[MACE-MPA-0 (machine-learned potential)] ScNbSi4 in I4/mmm: atomic volume = 17 Å³ per atom
[GGA-PBEsol] CrTiCN in Cm, +3.6% biaxial strain in the (001) plane: density of states N(E) averaged over approximately E_F ± 0.4 eV = 0.355 states/eV per atom, largest local spin magnetic moment μ_spin = 1.673 μB, average in-plane stress (tensile positive) = 19.36 GPa
[r²SCAN] Nb2W2As3P5 in Cm, -1% uniaxial strain along [010]: atomic volume = 16 Å³ per atom
[rSCAN] Li2NiTiS4 in P2/m: density of states N(E) averaged over approximately E_F ± 0.2 eV = 0.144 states/eV per atom, spin polarization P close to the Fermi level = 70.64 %, largest local spin magnetic moment μ_spin = 1.232 μB